First-principles data

- Si [No. 227], silver interstitial at a coherent twin boundary (CTB) lying on (111), charge state +1: r2SCAN (VASP) (remark: not checked against measurements) segregation energy at the lowest-energy site in the fault (negative = bound) -0.217 eV